Compound  System  Theory  Remark  Result
H-passivated Si(001)-(2×1) with +3.0% biaxial in-plane strain  reaction Si3H8(g) + H* → SiH3* + Si2H6(g) (exchange with a surface group; the molecule's Si atom gives one of its own H atoms to the leaving group, and takes the surface's) at a surface Si atom, in-plane supercell area 2.51 nm²  ωB97M-V//r2SCAN+rVV10 with a CCSD(T) cluster correction  not checked against measurements  binding energy before reaction (negative if bound) -0.61 eV; reaction energy from separated reactants to separated products -0.27 eV; reaction energy from separated reactants to adsorbed products, before desorption -0.62 eV; product desorption energy 0.34 eV
low-cristobalite SiO$_2$(101) with 4.9 single silanol groups per square nanometre  reaction O-HfCl3* + H2Se → O-HfCl2(SeH)* + HCl (co-reactant's ligand exchange; following O-H* + HfCl4 → O-HfCl3* + HCl; the grafted Hf is bonded to one O and one OH of the surface), in-plane supercell area 1.63 nm²  RPBE//r2SCAN+rVV10  not checked against measurements  binding energy before reaction (negative if bound) 0.01 eV; reaction energy from separated reactants to separated products 0.63 eV; energy change from the separated reactants to the separated products, at the energetically preferred site found 0.56 eV; reaction energy from separated reactants to adsorbed products, before desorption 0.59 eV; product desorption energy 0.04 eV